Computed values

Within r²SCAN, Be2HfN2 (space group No. 194) is found to have a formation energy of -1.22 eV atom⁻¹.

sodium potassium fluorosilicate (KNaSiF6) (space group No. 216) was studied in r²SCAN, where its formation energy equals -3.37 eV atom⁻¹.

Within r²SCAN, LiCuAl2Si (space group No. 156) is found to have a formation energy of 0.01 eV atom⁻¹.

SrTcB4 (space group No. 55) was studied in a learned potential, at 300 K with vibrations, on a structure that the potential relaxed and DFT didn't, where its MLIP atomic volume at room temperature with phonon contributions equals 11.12 A^3/atom.

Within r²SCAN, GeIBr (space group Pnma) is found to have a volume of 37.1 A^3/atom.

NaNb3Au2 (space group No. 123) was studied in r²SCAN, where its formation energy equals -0.10 eV atom⁻¹.

Within r2SCAN+rVV10, Cs2TiAs2 (space group No. 72) (remark: without LO-TO splitting) is found to have an ω_max(Γ) of 367 cm^-1.

Within PBEsol, quasi-harmonic to first order, HoIn3 (space group No. 221) is found to have a PBEsol coefficient of linear thermal expansion (CLTE) at room temperature, averaged over the three axes of 17.7 ppm/°C, a linear thermal expansivity α averaged from 300 K to 1000 K using the PBEsol functional of 18.0 ppm/°C and a thermodynamic Gruneisen parameter γ_th from PBEsol at room temperature of 1.92.

ZrMoSi (space group No. 62) was studied in r2SCAN, from the Fermi surface, where its average plasma frequency equals 2.96 eV.

ZnAlAsSe (space group No. 25) was studied in r²SCAN, where its volume equals 22.8 A^3/atom.

Within r2SCAN with spin-orbit coupling, K2ZnPb (space group No. 63) is found to have an electronic band gap (r2SCAN meta-GGA, SOC included) of 0.45 eV and a r2SCAN topological gap of 0.00 eV.

CoSc(BO3)2 (space group R-3) was studied in r2SCAN+rVV10, where its total magnetic moment per atom equals 0.00 Bohr magnetons per atom.

Within r²SCAN, Ba2AgAu (space group No. 38) is found to have a total magnetic moment per atom of 0.00 Bohr magnetons per atom.

Pb3SnPo4 (space group No. 221) was studied in r²SCAN, where its volume equals 36.5 A^3/atom.

Within r²SCAN, CsPbF3 (space group R3c) is found to have a total magnetic moment per atom of 0.00 Bohr magnetons per atom.

Within GGA-PBEsol, La2AlSi2 (space group No. 71) is found to have a calculated band gap E_g of 0.00 eV.